With PBE, we obtain for Sc2TaNbO8 in C2 an average volume per atom of 11 Å3/atom.